DFT results

1. Lu2 Mo4 O15 (P2₁/c): hybrid DFT (HSE06) mean atomic volume 15.8 Å³ per atom
2. Cu1 Ga3 Nd3 (C2/m): DFT (r2SCAN) mean atomic volume 23.8 Å³ per atom
3. Ir1 Sb1 Te1 (P2₁3): DFT (r2SCAN) mean atomic volume 22.3 Å³ per atom
4. Pt31 Rh1 S32 (Immm): DFT (r2SCAN) mean atomic volume 18.7 Å³ per atom